* AgTiWO6 in C2/c: DFT-r2SCAN (remark: has imaginary modes) minimum phonon frequency (negative if imaginary) -80 cm-1, maximum phonon frequency 801 cm-1